First-principles data

At the r²SCAN level, Y6VO12 (space group R-3) shows a lattice constant a of 9.661 Å and a lattice constant c of 9.263 Å.
At the r2SCAN+rVV10 level, Al₆AuHf₂Ni₂Pt₃Zr₄ (space group Cm, #8) shows a volume of 17.0 Å³ per atom.
According to PBEsol+DMFT, Ni incorporated on the Bi sublattice (NiBi) in monoclinic Ba₂BiO₆Ta (on 1 of 4 sublattice sites) has a largest lasting moment of a d shell in the paramagnet of 1.888 μB and a largest instantaneous moment of a d shell of 1.918 μB.
According to r²SCAN, Ge substituting for Si in Y6Si2SbTe3 (space group P-1) (1 in 6) has a lattice constant a of 4.280 Å, a lattice constant b of 8.690 Å, a lattice constant c of 9.666 Å, a mean distance from the doped site to its 6 nearest neighbours of 2.904 Å and a change in volume per atom of 0.094 %.
At the r²SCAN level, a neutral Ni vacancy (next to 6 S) in a sheet of Ni2SeS3 (36-atom cell, from the pure elements) shows a formation energy of 2.92 eV.
At the HSE06 level, S incorporated on the Te sublattice (STe) (site 2 of 4) in Pb₅SnTe₆ (space group P2/m, #10) (on 1 of 12 sublattice sites) (remark: doubtful: it includes the strain energy of another functional's geometry) shows a substitution energy of 0.02 eV.
At the LDA level, Zn substituting for Al (site 6 of 10) in Ag3Al5 (space group P3m1) (3.33% Zn) shows a density of states within about 0.4 eV of the Fermi level of 0.352 states/eV per atom.
At the HSE06 level, the (0001) surface of Fe2Al (space group P-3m1) (12.7 Å film) shows a calculated band gap of 0.00 eV.
At the r²SCAN level, the (100) surface of VSiSb (space group P4/nmm) (3.5 Å film) shows a magnetic moment of 0.66 μB per atom.
At the r²SCAN level, Mg5Zn3 (space group C2/m) (remark: doubtful) shows a density of states within about 0.4 eV of the Fermi level of 0.289 states/eV per atom.
At the BEEF-vdW level, the CoCu₆(10-11) surface (space group R-3m, #166) (10.8 Å thick film) shows a work function of 4.73 eV.
According to BEEF-vdW, Al₅CoCuNi₃ (space group P4mm, #99) has a density of states within about 0.4 eV of the Fermi level of 0.396 states/eV per atom, a spin polarisation near the Fermi level of 3.57 % and a largest spin moment on one atom of 0.478 μB.
At the PBEsol+DMFT level, Sb incorporated on the As sublattice (SbAs) (site 3 of 3) in As₄CoNi₃Y₂ (space group C222, #21) (on 1 of 12 sublattice sites) shows a largest lasting moment of a d shell in the paramagnet of 0.602 μB and a largest instantaneous moment of a d shell of 1.481 μB.
At the GGA-PBEsol level, the (010) surface of BiTaO4 (space group Cm) (7.9 Å film) shows an electron affinity of 3.65 eV.
According to TM, Ba₉In₄N (space group P-1, #2) has a density of states within about 0.4 eV of the Fermi level of 1.041 states/eV per atom.
At the MACE-MPA-0 (machine-learned potential) level, Sc incorporated on the Al sublattice (ScAl) in D03 AlFe₃ (on 1 of 8 sublattice sites) shows a substitution energy of 1.10 eV.
According to GGA-PBEsol, Sc₆SeSi₂Te₃ (space group P-1, #2) has a density of states within about 0.4 eV of the Fermi level of 0.367 states/eV per atom.
At the HSE06 level, a (110) film of Ti6C5 (about 9 Å thick, with Hf for the outermost Ti) shows a work function of 2.42 eV.
According to r²SCAN, the (10-10) surface of V2CrB6 (space group P6/mmm) (8.9 Å film) (remark: doubtful: it includes the strain energy of another functional's geometry) has a surface energy of 3.19 J/m².
According to GGA-PBEsol, Fe₂PbSn₂V (space group Cmmm, #65) has a density of states within about 0.4 eV of the Fermi level of 0.865 states/eV per atom, a spin polarisation near the Fermi level of 10.69 %, a largest spin moment on one atom of 1.904 μB and an energy of mixing from VFe2Sn3 and VFe2Pb3 in the Cmmm structure of -13.96 meV/atom.
At the r²SCAN level, Cu₅Ni₆Pt₃ (space group Cm, #8) shows a magnetic moment of 0.32 μB per atom.
According to PET-MAD-S 1.6 (machine-learned potential), the (110) surface of YAlSi (space group I41md) (4.3 Å film) has a surface energy of 1.20 J/m².
According to LDA, Ge incorporated on the B sublattice (GeB) in B₂O₆PtSr (space group R-3, #148) (25% Ge doping) has a net spin moment of the cell of 0.976 μB and a largest spin moment on one atom of 0.201 μB.
At the PET-OMAD-S (machine-learned potential) level, the (100) surface of HfTi2Ge2 (space group P4/mbm) (10.4 Å film) shows a surface energy of 2.18 J/m².
At the r²SCAN level, AsCuSe₂ (space group Pna2₁, #33) shows a volume of 23.8 Å³ per atom.
According to LDA, BaCuSeF (space group P4/nmm) (remark: doubtful: it includes the strain energy of another functional's geometry) has a formation energy of -2.10 eV per atom.
According to HSE06, IrPdSnZn (space group I-4m2, #119) has a calculated band gap of 0.00 eV.
At the GFN1-xTB (tight binding) level, Te incorporated on the S sublattice (TeS) (site 1 of 2) in Pt₃S₄Se₄Sn (space group P-3m1, #164) (on 1 of 16 sublattice sites) (remark: doubtful: it relaxed to a cell whose proportions differ from the given one's by over 8%) shows a calculated gap between filled and empty levels of 0.000 eV.
According to r²SCAN, Au incorporated on the Pt sublattice (AuPt) (9-fold site) in AsBaPt₃ (space group C2/c, #15) (on 1 of 18 sublattice sites) has a lattice constant a of 6.415 Å, a lattice constant b of 10.79 Å, a lattice constant c of 5.930 Å, a mean distance from the doped site to its nearest neighbour of 2.635 Å and a change in volume per atom of 0.744 %.
At the HSE12s level, the AsMnNb(10-10) surface (space group P-62m, #189) (5.6 Å thick film) (remark: not the ground state; doubtful: it includes the strain energy of another functional's geometry) shows a surface energy of 1.28 J/m².
According to r²SCAN, a neutral Bi vacancy (VBi) (site 1 of 3) in Ag₃Ba₂Bi₄Y (space group P-4m2, #115) (30-atom supercell) has a mean outward shift of the defect site's first shell of neighbours of -0.098 Å and a largest shift of a host atom of 0.186 Å.
According to HSE06, the LaO₄Y(010) surface (space group Cm, #8) (5.9 Å thick film) has a calculated smallest direct gap of 3.650 eV.